{"compound": "AlCuCo", "space_group": "I4mm", "system": "[110] axis strained uniaxially by -3.6%", "method": "PBEsol", "remark": "without LO-TO splitting", "top zone-centre optical mode [cm⁻¹]": 335}